Calculated properties

Q: What does transition-state theory on optB88-vdW//r2SCAN+rVV10 give for the reaction MoF6 → MoF5* + F* on HfO2 (amorphous, bare surface) (at a gas pressure of 10 Pa, in a 1.19 nm² simulation cell) (remark: r2SCAN+rVV10 missed its lab check on sticking probabilities; a higher saddle may lie on the way; a lower, reacted state exists; an upper limit; includes a rearrangement of the surface; no saddle was found; one patch of a glass that a learned potential made)?
A: The common logarithm of the net per-site reaction rate in s⁻¹ at 150 °C, competition from other reactions ignored is 4.2, the common logarithm of the net per-site reaction rate in s⁻¹ at 250 °C, competition from other reactions ignored is 4.2, the common logarithm of the net per-site reaction rate in s⁻¹ at 350 °C, competition from other reactions ignored is 4.2 and the common logarithm of the net per-site reaction rate in s⁻¹ at 450 °C, competition from other reactions ignored is 4.1.

Q: What does transition-state theory on r2SCAN+rVV10 give for the reaction [C8H18O3P]H* + HfCp(NMe2)3 → [C8H18O3P]Hf(C5H5)(NMe2)2* + HNMe2 (HfCp(NMe2)3 = (cyclopentadienyl)tris(dimethylamido)hafnium) at a full inhibitor layer of octylphosphonic acid (bound by OctPO3H2 → PC8H18O3* + ½ H2; 5.7 per nm²) on bare Ru(0001) (1.57 nm² cell, gas at 10 Pa) (remark: not checked against measurements; a lower path may exist; a structure isn't fully relaxed; an inhibitor lifts off the surface, over an unknown barrier; from a constrained structure, not a true saddle; with estimated vibrations)?
A: The log₁₀ of the Arrhenius prefactor for the surface reaction starting from the adsorbed state, in s⁻¹, at 250 °C is 8.4 and the log10 of the forward rate constant from the adsorbed state (s⁻¹) at 250 °C is -93.7.

Q: What does transition-state theory on ωB97M-V//r2SCAN+rVV10 give for the reaction [C2H3O2]* + RuCpEt(CO)2 → [C2H3O2]Ru(C5H5)Et(CO)* + CO (RuCpEt(CO)2 = dicarbonyl(cyclopentadienyl)(ethyl)ruthenium) at a full inhibitor layer of acetic acid (bound by AcOH + OH* → C2H3O2* + H2O; 3.4 per nm²), less one molecule per cell, on amorphous SiO2 surface bearing 4.1 OH groups per nm² (at a gas pressure of 10 Pa, in a 1.45 nm² simulation cell) (remark: not checked against measurements; an unconfirmed saddle; one patch of a glass that a learned potential made; the slab has a lower form; with estimated vibrations)?
A: The common logarithm of the net per-site reaction rate in s⁻¹ at 150 °C, competition from other reactions ignored is -23.6, the common logarithm of the net per-site reaction rate in s⁻¹ at 250 °C, competition from other reactions ignored is -19.3 and the common logarithm of the net per-site reaction rate in s⁻¹ at 350 °C, competition from other reactions ignored is -16.4.

Task: estimate the transition-state theory on rev-vdW-DF2//r2SCAN+rVV10 result for the reaction [C4H9O3P]H* + MoF6 → [C4H9O3P]MoF5* + HF at a full inhibitor layer of butylphosphonic acid (bound by BuPO3H2 → PC4H10O3* + ½ H2; 5.4 per nm²), less one molecule per cell, on bare W(110) surface (at a gas pressure of 10 Pa, in a 1.48 nm² simulation cell) (remark: not checked against measurements; a higher saddle may lie on the way; an unconfirmed saddle; the reference layer relaxed to a lower form; with estimated vibrations).
Answer: activation energy for reaction out of the adsorbed state from the Arrhenius equation at 400 °C 0.95 eV, log10 of the forward rate constant from the adsorbed state (s⁻¹) at 400 °C 6.1 and log10 of the probability of reaction per gas-surface collision at 400 °C 0.0

Q: What does transition-state theory on optB88-vdW//r2SCAN+rVV10 give for the reaction RuO(μ-O)2* + H2 → RuH(OH)(μ-O)2* on Si(100)-(2×1), with one H on each dimer atom, carrying the product of RuO4 → RuO3* + O* (with further changes of bonds, opening one of the surface's Si-Si bonds, with one of its O inserted into a bond of the surface) (at a gas pressure of 10 Pa, in a 1.18 nm² simulation cell) (remark: not checked against measurements; its electronic state is in doubt; other bonds change too; the precursor's own reaction is doubtful; the product can fall back, so it assumes a further step that takes 1 s; the reference surface relaxed to a lower form; the surface rearranged as it relaxed)?
A: The common logarithm of the net per-site reaction rate in s⁻¹ at 150 °C, competition from other reactions ignored is -1.7, the common logarithm of the net per-site reaction rate in s⁻¹ at 250 °C, competition from other reactions ignored is -1.4, the common logarithm of the net per-site reaction rate in s⁻¹ at 350 °C, competition from other reactions ignored is -2.6 and the common logarithm of the net per-site reaction rate in s⁻¹ at 450 °C, competition from other reactions ignored is -3.7.

Q: What does HSE06-D3(BJ)//r2SCAN+rVV10 give for the reaction [C6H6N]* + WOCl4 → Cl* + [C6H6N]WOCl3 at a full inhibitor layer of aniline (bound by aniline + OH* → C6H6N* + H2O; 4.5 per nm²) on amorphous Al2O3 surface bearing 7.2 OH groups per nm² (slab cell with a surface area of 1.11 nm²) (remark: not checked against measurements; from a constrained structure, not a true saddle; one patch of a glass that a learned potential made; the constraint may raise the top; the slab has a lower form)?
A: The apparent barrier (transition state vs. separated reactants) is 1.44 eV.

Task: estimate the RPBE//r2SCAN+rVV10 result for the reaction Ru(chd)(CO)3 → Ru(chd)(CO)2* + CO* (Ru(chd)(CO)3 = tricarbonyl(1,3-cyclohexadiene)ruthenium) on disordered RuO2 on Ru(0001) with an OH density of 3.8 nm⁻² (ruthenium native-oxide model) (slab cell with a surface area of 1.57 nm²) (remark: not checked against measurements; its electronic state is in doubt; one patch of a glass that a learned potential made).
Answer: ΔE_rxn (separated reactants → adsorbed products) 1.30 eV

Q: What does transition-state theory on r2SCAN+rVV10 give for the reaction [C4H9S]* + Mo(CO)6 → [C4H9S]Mo(CO)5* + CO at a full inhibitor layer of butanethiol (bound by BuSH → C4H9S* + ½ H2; 5.6 per nm²) on clean TiN(100) (at a gas pressure of 10 Pa, in a 1.78 nm² simulation cell) (remark: not checked against measurements; from a constrained structure, not a true saddle; its electronic state is in doubt; the reference layer relaxed to a lower form; with estimated vibrations)?
A: The activation energy for reaction out of the adsorbed state from the Arrhenius equation at 250 °C is 4.97 eV, the log₁₀ of the Arrhenius prefactor for the surface reaction starting from the adsorbed state, in s⁻¹, at 250 °C is 10.6 and the log10 of the forward rate constant from the adsorbed state (s⁻¹) at 250 °C is -37.3.

Task: estimate the optB88-vdW//r2SCAN+rVV10 result for the reaction MoF6 → MoF5* + F* (opening one of the surface's Si-Ge bonds) on Si0.5Ge0.5(100)-(2×1) slab with one H adsorbed on each atom of the surface dimers (slab cell with a surface area of 1.22 nm²) (remark: not checked against measurements; one random arrangement of the alloy).
Answer: ΔE_rxn (separated reactants → adsorbed products) -0.65 eV

Q: What does r2SCAN+rVV10 give for H2O adsorbed on a full inhibitor layer of benzenethiol (bound by PhSH → C6H5S* + ½ H2; 5.4 per nm²) on bare Cu(111) surface (slab cell with a surface area of 1.48 nm²) (remark: includes a rearrangement of the surface)?
A: The nearest-neighbour distance from the molecule's O to surface Cu is 2.13 Å, the nearest-neighbour distance from the molecule's H to surface S is 2.13 Å and the adsorbate net charge from Bader analysis is -0.01 e.

Q: What does transition-state theory on rev-vdW-DF2//r2SCAN+rVV10 give for the reaction Hf(NMe2)4 → HfC6H18N3* + C2H6N* (Hf(NMe2)4 = tetrakis(dimethylamido)hafnium) at a full inhibitor layer of aniline (bound by aniline → C6H6N* + ½ H2; 3.9 per nm²) on Mo(110) with a (2×1) overlayer of 0.5 ML O in threefold hollow sites (at a gas pressure of 10 Pa, in a 1.82 nm² simulation cell) (remark: not checked against measurements; from a constrained structure, not a true saddle; the inhibitors move aside, over an unknown barrier; with estimated vibrations)?
A: The log10 of the forward rate constant from the adsorbed state (s⁻¹) at 250 °C is -37.3.

Task: estimate the optB88-vdW//r2SCAN+rVV10 result for the reaction O-H* + Hf(NMe2)4 → O-Hf(NMe2)3* + HNMe2 (Hf(NMe2)4 = tetrakis(dimethylamido)hafnium) at a full inhibitor layer of butylphosphonic acid (bound by BuPO3H2 + OH* → PC4H10O3* + H2O; 3.4 per nm²), less one molecule per cell, on amorphous MoO3 with an OH density of 4.1 nm⁻², as a model of native Mo oxide (slab cell with a surface area of 1.46 nm²) (remark: not checked against measurements; a structure isn't fully relaxed; its electronic state is in doubt; one patch of a glass that a learned potential made; the reference layer relaxed to a lower form).
Answer: ΔE_rxn (separated reactants → adsorbed products) -2.23 eV and reaction energy to the fully separated products, referenced to the separated reactants -2.02 eV